Within transition-state theory on rev-vdW-DF2//r²SCAN+rVV10, the reaction WF6 → WF5* + F* on bare Mo(110) (1.12 nm² cell, gas at 10 Pa) (remark: this method missed its lab check on sticking probabilities; a higher saddle may lie on the way; a lower path may exist) is found to have a log10 of the reverse rate constant in s⁻¹ (250 °C) of 4.4.
a free-standing (111) film of 5 cation layers cut from polar orthorhombic (Pca21) HfO2 (polar axis c, in-plane lattice relaxed, with areas as cut, with 1 × (OH⁻ added on the positive face and H⁺ added on the negative face) per 45 Å² cell) was studied in r²SCAN+rVV10 (remark: not checked against measurements), where its change from the bulk in the spacing between cation layers 1 and 2 (counted from the polarization's positive face) equals 1.5 %, its change from the bulk in the spacing between cation layers 2 and 3 (counted from the polarization's positive face) equals 1.0 %, its change from the bulk in the spacing between cation layers 3 and 4 (counted from the polarization's positive face) equals 1.4 % and its change from the bulk in the spacing between cation layers 4 and 5 (counted from the polarization's positive face) equals 0.9 %.
Within LC-ωPBE-D3(BJ)/SMD//B3LYP-D4, the rupture of the Si–O bond of SiF3-OSi(NH2)3 (a model cluster for silicon oxynitride) by a water molecule with the aid of H3PO4 in aqueous solution (plus 3 explicit H2O, etchant conc. 1 M, proceeding associatively) (remark: this method missed its lab check; the change with temperature is unreliable) is found to have a log10 of the Eyring rate per bond in s⁻¹ (80 °C, 1 mol/L of etchant) of 7.3 and a log10 of the Eyring rate per bond in s⁻¹ (160 °C, 1 mol/L of etchant) of 8.3.
Within B2GP-PLYP-D3(BJ)//ωB97X-D3(BJ), the gas-phase ion-pair formation e⁻ + AuMe(CNMe) → Au(CNMe)⁺ + CH3⁻ + e⁻ (CNMe: methyl isocyanide) (remark: not checked against measurements) is found to have a thermochemical threshold energy at 0 K of 9.86 eV.
Within ωB97M-V//ωB97X-D3(BJ), the bimolecular gas-phase abstraction step SiH3 + Ta(CH3)3Cl2 → SiH3Cl + Ta(CH3)3Cl (remark: this method missed its lab check on transition metals' reaction enthalpies; strong spin-orbit coupling is left out) is found to have a reaction enthalpy at 298 K of -43.9 kJ/mol, a Gibbs energy of reaction at 100 °C and 1 bar of -55.9 kJ/mol, a Gibbs energy of reaction at 200 °C and 1 bar of -59.7 kJ/mol, a Gibbs energy of reaction at 300 °C and 1 bar of -63.6 kJ/mol and a Gibbs energy of reaction at 400 °C and 1 bar of -67.6 kJ/mol.
the aqueous cleavage of the Si-F bond of SiF3-F by NH3 (3 further explicit waters, etchant at 1 mol/L, associative path) was studied in PBE0-D3(BJ)/SMD//B3LYP-D4 (remark: this method missed its lab check), where its Gibbs energy of the fourth transition state relative to the separated reactants (Si-F breaks and 3 H transfers, 25 °C) equals 12.5 kJ/mol and its Gibbs energy of the product complex relative to the separated reactants (25 °C) equals -13.5 kJ/mol.
Within r²SCAN+rVV10, the reaction O-H* + AlMe2(OiPr) → O-AlMe(OiPr)* + CH4 (AlMe2(OiPr) = isopropoxodimethylaluminium) at a full inhibitor layer of acetylacetone (enol) (bound by Hacac + OH* → C5H7O2* + H2O; 3.6 per nm²), less one molecule per cell, on amorphous Al2O3 with 7.2×10¹⁴ OH/cm² (1.11 nm² of surface per supercell) (remark: one patch of a glass that a learned potential made; the slab has a lower form) is found to have a reacting H-C distance at the transition state of 1.41 Å, a reacting Al-O distance at the transition state of 1.77 Å, a reacting O-H distance at the transition state of 1.24 Å and a reacting Al-C distance at the transition state of 2.15 Å.
Within scalar-relativistic PBE0, an isolated pair of neutral Fe and Ru atoms (lowest electronic state found, head-on collision, by centre-of-mass energy) (remark: not checked against measurements) is found to have a distance of closest approach (at 1000 eV) of 0.599 Å and a distance of closest approach (at 3000 eV) of 0.4211 Å.
Within DFT (r2SCAN), a Ga atom (bonded to 5 O; 2.58 Å from the defect) at interstitial H (charge -1; as a hydroxyl; nearest metals Ga at 2.2 Å, Ga at 2.3 Å, Ga at 2.6 Å, Zn at 2.7 Å and Ga at 2.8 Å) in amorphous phase of InGaZnO4 (270 K/ps quench) (remark: such values missed their lab check; a learned potential made the glass; metals trap two of the electrons, and in HSE06 such forms are almost never as stable as charge +1; includes a lasting rearrangement of the glass) is found to have a quadrupole coupling C_Q of ⁷¹Ga of -21.5 MHz and a field-gradient asymmetry η of 0.76.
NEt3 adsorbed on α-cristobalite SiO2(101) with 4.9 single silanols per nm² (undissociated, 0.61 molecules/nm²) was studied in RPBE-D3//r²SCAN+rVV10 (remark: the same calculation in r2SCAN+rVV10 missed its lab check), where its adsorption energy (negative if bound) equals -0.99 eV.
Within ωB97M-V with measured sublimation enthalpies and rev-vdW-DF2's formation energy of the solid, the reaction 2 Ni(CH2CHCH2)2(g) + 3 Al(CH3)3(g) → Ni2Al3(s) + 21/2 C2H2(g) + 13 H2(g) (remark: this method missed its lab check) is found to have a reaction enthalpy at 298 K of 19.95 eV.
The reaction OH* + Hacac → acac* + H2O (Hacac = acetylacetone (enol)) on β-Si3N4(0001) with mixed OH/NH termination (6.0 and 6.0 groups per nm², respectively) (1.50 nm² supercell, gas pressure 10 Pa) was studied in transition-state theory on rev-vdW-DF2//r²SCAN+rVV10 (remark: this method missed its lab check on sticking probabilities; the slab has a lower form), where its Arrhenius activation energy of the reaction from the adsorbed state (250 °C) equals 2.01 eV, its log10 of the rate constant of the reaction from the adsorbed state in s⁻¹ (250 °C) equals -7.9, its log10 of the reverse rate constant in s⁻¹ (250 °C) equals -2.5 and its log10 of the reaction probability per collision (250 °C) equals -19.4.
Within a collision-limit estimate on PBE0-D3(BJ), the gas-phase reaction SnMe3(CH2Ph) → SnMe3 + CH2Ph (remark: not checked against measurements) is found to have a log10 of an upper bound on the high-pressure rate constant in s⁻¹ (200 °C) of -6.7, a log10 of an upper bound on the high-pressure rate constant in s⁻¹ (300 °C) of -2.1 and a log10 of an upper bound on the high-pressure rate constant in s⁻¹ (400 °C) of 1.1.
the step from Pt(CH3)* + H* to Pt* + CH4* on the PtSi(011) slab terminated by silicon (axes chosen so that c > a > b) was studied in RPBE//rev-vdW-DF2 (remark: this method puts whole depositions too far uphill), where its reaction energy (each species adsorbed separately) equals 0.73 eV.
Within r²SCAN-D4//ωB97X-D3(BJ), the removal of SiH3 from gaseous Si(SiH3)Cl3 to leave SiCl3 (remark: not checked against measurements) is found to have a bond dissociation energy at 0 K of 3.03 eV.
Within scalar-relativistic Hartree-Fock, an isolated pair of neutral Co and Xe atoms (lowest electronic state found, spin-unrestricted) (remark: unlike r2SCAN's) is found to have a net number of unpaired spins (0.35 Å apart) of 3, a net number of unpaired spins (1.6 Å apart) of 3, a net number of unpaired spins (1.8 Å apart) of 3 and a net number of unpaired spins (2 Å apart) of 3.